Calculated properties

At the DFT-PBEsol level, orthorhombic Ga₂PAs in No. 31 shows a directionally averaged hole effective mass (harmonic mean) of 0.153 mₑ, a polycrystalline shear modulus in the Voigt-Reuss-Hill approximation of 48.10 GPa, an E_VRH of 119.4 GPa, a Poisson's ratio from the Hill-averaged bulk and shear moduli of 0.241 and a Vickers hardness (empirical model) of 7.263 GPa.
At the GFN1-xTB (tight binding) level, a sheet of W2MoS6 (+4.8% uniaxial strain along a shortest lattice vector) shows a directionally averaged hole effective mass (harmonic mean) of 0.969 mₑ, a strain energy per atom of 19.17 meV/atom and a 2D uniaxial stress σ (positive in tension) of 4.008 N/m.
According to DFT-PBEsol, tetragonal Ba₃ZrTi₂O₉ in No. 123 (+3% biaxial strain in (100), no Poisson relaxation) (remark: doubtful) has a directionally averaged hole effective mass (harmonic mean) of 1.347 mₑ and a strain energy per atom of 28.10 meV/atom.
According to DFT-r2SCAN, Li8PbO6 in R-3 (+1.6% uniaxial strain along [0001], other dimensions held) (remark: doubtful) has a directionally averaged hole effective mass (harmonic mean) of 1.589 mₑ.
According to BLYP, CuAlNF in P3m1 (remark: doubtful) has a directionally averaged hole effective mass (harmonic mean) of 4.266 mₑ.
According to GLLB-SC, orthorhombic B₃P₂As in No. 36 has a directionally averaged hole effective mass (harmonic mean) of 0.339 mₑ.
At the PBE+D3+SOC level, Ga4As3P in Cm (-3% biaxial strain in the (001) plane, other dimensions held) shows a directionally averaged hole effective mass (harmonic mean) of 0.172 mₑ.
At the r2SCAN+D3(BJ) level, InGa3Te4 in P3m1 shows a directionally averaged hole effective mass (harmonic mean) of 0.218 mₑ.
At the DFT-PBE level, tetragonal Hf₃TiS₈ in No. 115 shows a directionally averaged hole effective mass (harmonic mean) of 0.301 mₑ.
At the DFT-PBE level, rhombohedral BaAl₂HfO₆ in No. 155 (at 12 GPa) shows a directionally averaged hole effective mass (harmonic mean) of 1.047 mₑ.
According to DFT-r2SCAN, cubic BAs (boron monoarsenide) in No. 216 (same cell size and shape as BP) has a directionally averaged hole effective mass (harmonic mean) of 0.217 mₑ.
According to DFT-PBE, orthorhombic Pb₂HfTiO₆ in No. 25 (remark: doubtful) has a directionally averaged hole effective mass (harmonic mean) of 0.557 mₑ.
At the DFT-PBE level, trigonal BeCd₃O₄ in No. 156 (remark: doubtful: the gap is so narrow that the bands may be inverted) shows a directionally averaged hole effective mass (harmonic mean) of 0.195 mₑ.
At the PBE+D3(BJ) level, trigonal Zr₂Sn₂S₇Se in No. 156 (at 0.5 GPa) shows a directionally averaged hole effective mass (harmonic mean) of 0.304 mₑ.
According to DFT-PBE, orthorhombic Cd₂HfO₄ in No. 55 has a directionally averaged hole effective mass (harmonic mean) of 1.128 mₑ, a polycrystalline shear modulus in the Voigt-Reuss-Hill approximation of 42.49 GPa and an E_VRH of 110.5 GPa.
According to vdW-DF-cx, trigonal CaH₁₂O₆Br₂ in No. 150 ([0001] axis strained uniaxially by +0.5%) has a directionally averaged hole effective mass (harmonic mean) of 1.293 mₑ.
At the DFT (LDA) level, orthorhombic Pb₂BiTaO₆ in No. 25 shows a directionally averaged hole effective mass (harmonic mean) of 1.321 mₑ.
According to DFT-r2SCAN, monoclinic Ca₄SnPbO₈ in No. 10 (ε_biax = -1% in the (100) plane) (remark: doubtful) has a directionally averaged hole effective mass (harmonic mean) of 1.991 mₑ.
At the DFT-r2SCAN level, monoclinic HgZn₅Te₆ in No. 8 (ε_biax = -1% in the (100) plane) shows a directionally averaged hole effective mass (harmonic mean) of 0.211 mₑ, a strain energy per atom of 1.980 meV/atom and a half-trace of the in-plane stress tensor (compression negative) of -1.035 GPa.
According to DFT-PBEsol, tetragonal ScYAl₂N₄ in No. 111 has a directionally averaged hole effective mass (harmonic mean) of 2.458 mₑ, a polycrystalline shear modulus in the Voigt-Reuss-Hill approximation of 46.63 GPa, an E_VRH of 127.3 GPa, an elastic stiffness c11 of 194.4 GPa and an elastic stiffness c12 of 139.0 GPa.
At the PW91 level, β-trigermanium tetranitride (ε_biax = -1.2% in the (0001) plane) shows a directionally averaged hole effective mass (harmonic mean) of 1.903 mₑ.
At the r2SCAN+D4 level, monoclinic Li₆S₂HI in No. 5 shows a directionally averaged hole effective mass (harmonic mean) of 1.181 mₑ.
At the DFT-PBEsol level, a two-dimensional crystal of SnZrS₄ (remark: doubtful: the gap is so narrow that the bands may be inverted) shows a directionally averaged hole effective mass (harmonic mean) of 0.317 mₑ.
According to PBE+D3(BJ), rock-salt rubidium bromide in No. 225 (ε_biax = +1% in the (001) plane) has a directionally averaged hole effective mass (harmonic mean) of 1.443 mₑ, a strain energy per atom of 0.999 meV/atom and a half-trace of the in-plane stress tensor (compression negative) of 0.356 GPa.